With rev-vdW-DF2, we obtain for the reaction SiH3Cl* → SiH3* + Cl* on Si-terminated tetragonal MoSi2(112) precovered with 6.5 Br per nm² (1.24 nm² cell) (remark: the layer has a lower arrangement that the search missed; the barrier may be too high, as the path starts above the reactants' lowest state; the surface itself rearranges; the layer rearranges into a higher form than its reference, and a lower one may exist) a stretched Si-Cl bond length in the TS geometry (bond breaking) of 2.35 Å, a magnitude of the imaginary frequency at the transition state in the rigid-slab approximation of 214 cm⁻¹, a total net Bader charge of the adsorbed species in the TS geometry of -0.18 e and a ZPE(TS) − ZPE(reactant state) of -0.03 eV.
With ωB97M-V/C-PCM//B3LYP-D4, we obtain for Al–N bond scission in Al(OH)2(H2O)-NH2, a molecular model of AlN, via acidic hydrolysis with H3O⁺ in water (with 3 extra water molecules treated explicitly, 1 mol L⁻¹ etchant, via hydrolysis) (remark: this method missed its lab check; the change with temperature is unreliable; the metal has fewer neighbors than in many solids, so may react far more easily than its film; the metal may hold too few waters; ωB97M-V's barriers on metals are below measured ones) a per-bond log10 TST rate (rate in s⁻¹) for 1 M etchant at T = 80 °C of 7.4 and a per-bond log10 TST rate (rate in s⁻¹) for 1 M etchant at T = 160 °C of 6.9.
Calculations on the gas-phase protolysis Pt(MeCp)(CH3)3 + (CH3)3CNH2 → Pt((CH3)3CNH)(MeCp)(CH3)2 + CH4 with ωB97X-D3(BJ) yield a ΔrS(298 K, 1 bar) of -60.0 J/(mol K) and a zero-point energy correction to the reaction enthalpy of -3.0 kJ/mol.
Calculations on oxygen-vacancy–nitrogen complex near the interface of an amorphous SiO2 film on amorphous InGaZnO4 (3.1 Å deep in a-InGaZnO4, measured from interface 2) with HSE06 (remark: one site in one model; a metastable level; includes a wider rearrangement of the stack; this method missed its lab check) yield a defect level (+3/+2) above EV of a-InGaZnO4 of 1.49 eV.
With RPBE//r2SCAN+rVV10, we obtain for the removal of one surface atom as NiO(g) on NiSi(010) (Pnma, b < a and b < c) with 14.2 O atoms per nm² adsorbed on the clean surface (cell area 1.13 nm²) (remark: not checked against measurements; a rebuilt layer, which a real surface needn't reach; an upper bound; the starting surface has a lower form) an energy required for removal at the least strongly held site found, any ligands being taken from the surface of 6.54 eV.
Calculations on an O atom (bonded to 2 Si at 1.65 to 1.66 Å with an angle of 145°; 1.7 Å from the defect's centre; 0.1 Å into the Si from the Si/SiO2 interface at the channel's upper face) at a Si dangling bond (backed by two Si and one O) (charge 0; spin moment 1 μB; 0.6 Å into the Si from the Si/SiO2 interface at the channel's upper face) in a stack of HfO2/SiO2 bilayer on (001) silicon with r2SCAN ΔSCF on HSE06 geometries (remark: atoms' shifts narrowly missed their lab check; one small model of the interface; the mean of any spin-split line) yield a ΔEB(O 1s) relative to the same atom in the defect-free system of -0.12 eV.
With binary-encounter-Bethe (BEB) theory on G0W0 levels//ωB97X-D3(BJ), we obtain for gaseous AlH2(OiPr) (name: dihydrido(isopropoxo)aluminium) (remark: not checked against measurements) an electron-impact total ionization cross section (TICS) at 100 eV of 13.7 Å², an electron-impact total ionization cross section (TICS) at 200 eV of 10.8 Å², an electron-impact total ionization cross section (TICS) at 500 eV of 6.29 Å² and an electron-impact total ionization cross section (TICS) at 1000 eV of 3.80 Å².
Calculations on the reaction Cr(C6H6)(CO)2(g) + e⁻ → Cr(CO)2(g) + C6H6⁺(g) + 2e⁻ with r2SCAN-D4//ωB97X-D3(BJ) (remark: not checked against measurements; a ground state's spin is unsure) yield a reaction threshold energy from thermochemistry at 0 K of 11.31 eV.
With one-shot HSE06 on r2SCAN+rVV10 orbitals and geometries, we obtain for a nonpolar o-phase (Pbcn) HfO2 (111) film with 2 layers of metal ions and vacuum on both sides (indices based on a 4.9 × 5.7 × 5.2 Å unit cell, bare surfaces) (remark: not checked against measurements; it may have no barrier to the lower form; only metastable) a surface energy per unit area (mean of both faces) of 1.3 J/m² and a relative energy ΔE referenced to monoclinic P21/c bulk of 1066.5 meV per cation.
Calculations on an O atom (neighbours Ga at 1.82 Å (which has 4 O), In at 2.11 Å (6 O), In at 2.19 Å (5 O)) in amorphous In-Ga-Zn oxide (In:Ga:Zn = 3:1:1) (defect-free, quenched sample 7, 1 eV broadening, energy scale calibrated to ZnO's measured peak) with r2SCAN with half a core hole (remark: such values missed their lab check; a learned potential made the glass) yield an O K-edge absorption threshold (taken at a cross-section of 0.25 Mb) of 532.20 eV, an intensity-weighted mean energy of the O K-edge absorption (528–548 eV) of 538.62 eV, a photon energy of the 1st of 2 absorption maxima at the oxygen K edge of 534.6 eV and a hν at the 2nd of 2 O K-edge absorption maxima of 539.5 eV.
With r2SCAN on HSE06 geometries, we obtain for Hg on Sn's site in rutile SnO2 in P42/mnm (charge 0, spin 1, about D2h symmetry, nucleus: Sn with 6 O at 2.06 to 2.07 Å, 5.73 Å from the atom with the most spin, mean of 8 alike) (remark: the isotropic part lacks core polarization) an a_iso(¹¹⁹Sn) of 7.06 MHz and an axial component b of the tin-119 hyperfine tensor (A∥ = A_iso + 2b) of -0.18 MHz.
Calculations on the CH3CH2OH* → CH3CHOH* + H* step on the (0001) facet of Ru precovered with 1.3 hfac per nm² (1.59 nm² cell, hfac: hexafluoroacetylacetonate) with optB88-vdW//rev-vdW-DF2 (remark: the same calculation in rev-vdW-DF2 missed its lab check on clean surfaces' barriers) yield an activation energy from the adsorbed reactant of 1.02 eV and an activation barrier for the back reaction starting from separately adsorbed products of 0.83 eV.
With PBE0-D3(BJ)//ωB97X-D3(BJ), we obtain for the gas-phase reaction Ru(TMM)(CO)2 + GeH4 → RuH(GeH3)(TMM)(CO)2 (tmm: trimethylenemethane) (remark: the same calculation in ωB97M-V missed its lab check on transition metals' reaction enthalpies; a species has a lower, rearranged form; the bond is only partly broken in the product) a heat of reaction ΔH at 298 K of -111.4 kJ/mol.
Calculations on RhF6(a) → RhF5(a) + F(a) on the Rh(111) surface with a preadsorbed hydrogen density of 9.9 atoms/nm² (A = 1.01 nm²) with RPBE//rev-vdW-DF2 (remark: any barrier to entering the layer is left out) yield a transition-state energy relative to the gas-phase reactant of -2.11 eV.
Calculations on the reaction O-Ta(OEt)4* + H2O → O-Ta(OH)(OEt)3* + EtOH (co-reactant's ligand exchange; following O-H* + Ta(OEt)5 → O-Ta(OEt)4* + EtOH; the grafted Ta is bonded to one O and one OH of the surface) on OH-terminated α-cristobalite SiO2(101) with 4.9 OH nm⁻² as single silanols (simulation cell of area 1.63 nm²) with r2SCAN+rVV10 yield a TS bond length of the new Ta-O bond of 2.13 Å, a H-O distance at the transition state (a bond that the reaction forms, shorter of two) of 1.05 Å, a H-O distance at the transition state (a bond that the reaction forms, longer of two) of 1.27 Å, a transition-state O-H bond length, shorter of the two bonds broken of 1.13 Å, an interatomic O-H distance at the TS for the longer of two bonds that break of 1.47 Å and a saddle-point distance R(Ta···O) of the bond broken in the reaction of 2.23 Å.
Calculations on a pair made of an yttrium atom occupying an aluminum lattice site and a carbon atom occupying an oxygen lattice site in alpha-aluminum(III) oxide (charge +1, spin 1/2, about C1 symmetry, nucleus: Al with 5 O at 1.86 to 1.99 Å and 1 C at 2.10 Å, 2.1 Å from the atom with the most spin) with HSE06 (remark: a lower, rearranged state exists; the isotropic part lacks core polarization) yield a ²⁷Al isotropic hyperfine coupling constant of 38.3 MHz and an axial part b of the aluminum-27 hyperfine interaction (A∥ = A_iso + 2b) of 6.73 MHz.
Calculations on a Ga atom (bonded to 6 O; 3.63 Å from the defect) at interstitial H (charge +1; as a hydroxyl; nearest metals Ga at 2.3 Å, Zn at 2.4 Å, Zn at 2.4 Å, Ga at 2.7 Å and Ga at 3.0 Å) in amorphous mixed oxide of indium, gallium and zinc in the atomic proportions 1:4:1 with LAK on r2SCAN geometries (remark: such values missed their lab check; a learned potential made the glass) yield a C_Q (e²qQ/h) of ⁷¹Ga of 8.4 MHz.
With HSE06, we obtain for a pair made of a scandium atom occupying a silicon lattice site and a magnesium atom occupying a silicon lattice site in 4H-carborundum (4H polytype, charge 0, spin 3/2, on the hexagonal site of Si and the quasi-cubic site of Si, about Cs symmetry, nucleus: Si with 4 C at 1.82 to 1.88 Å, 3.95 Å from the atom with the most spin, mean of 2 alike) (remark: the ground state is unsure; the isotropic part lacks core polarization) a smallest-magnitude principal value of the ²⁹Si hyperfine tensor of 7.99 MHz, a ²⁹Si hyperfine parameter A2 (principal values ordered by magnitude) of 9.45 MHz and a ²⁹Si HF tensor principal value Aii (largest in magnitude) of 9.92 MHz.
Calculations on a C atom (bonded to 3 H and Al; one of 3 alike) of intact adsorbed AlMe3 on β-Si3N4(0001) with 6.0 F and 6.0 NH per nm² (coverage 0.67 per nm²) with r2SCAN+rVV10 (remark: at best metastable, as a reacted form is lower) yield a shortest C–H bond length of 1.09 Å, a maximum C–H bond length of 1.10 Å, a bond length d(C-Al) of 1.96 Å and a vertical distance above the highest heavy atom of the adsorbate-free surface of 2.2 Å.
Calculations on aqueous-phase H2F3⁻ attack cleaving the B–O linkage of a BF2-OSi(OH)3 cluster representing borosilicate glass (3 additional explicit water molecules, 1 M etchant, associative mechanism) with ωB97M-V/C-PCM//B3LYP-D4 (remark: this method missed its lab check) yield a ΔG‡(25 °C, largest rise from reactants or any earlier minimum, incl. off-path) of 81.1 kJ/mol and a per-bond log10 TST rate (rate in s⁻¹) for 1 M etchant at T = 25 °C of -1.4.
With PBEsol, we obtain for a free-standing 0.73 nm diameter [100] nanowire of Ni in Fm-3m (14 atoms per repeat) (remark: this method missed its lab check on elements' work functions) a Φ of 4.54 eV.
Calculations on ScCp2Cl adsorbed on Al/Sc-terminated Al3Sc(111) precovered with 3.4 CH3CH(CH2)CH3 per nm² (A = 2.03 nm²) with r2SCAN+rVV10//rev-vdW-DF2 (remark: the same calculation in rev-vdW-DF2 missed its lab check on clean surfaces; it binds differently on the clean surface) yield a ΔΔE_ads vs. clean surface (positive = weaker binding) of 0.83 eV.
Calculations on an O atom (bonded to 1 In and 3 Zn; 3.16 Å from the defect) at interstitial H (charge +1; as a hydroxyl; nearest metals Ga at 2.3 Å, Zn at 2.4 Å, Zn at 2.5 Å, Zn at 2.5 Å and Ga at 2.9 Å) in amorphous InGaZnO4 of low density (5.53 g/cm³) with HSE06 on r2SCAN geometries (remark: such values missed their lab check; a learned potential made the glass) yield a ¹⁷O quadrupole coupling constant (C_Q) of 3.42 MHz.
With ωB97X-D3(BJ), we obtain for the transition state of the gas-phase ligand exchange Ni(Me-amd)2 + SiH2Cl2 → Ni(Me-amd)Cl + SiH2ClN(C(CH3)(NCH3))(CH3) (triplet path, step 2 of 2; Me-amd: N,N'-dimethylacetamidinate) a Si–N distance (bond formed in the reaction) of 1.91 Å and a Mayer bond order (MBO) of the Si–N bond created during the reaction of 0.69.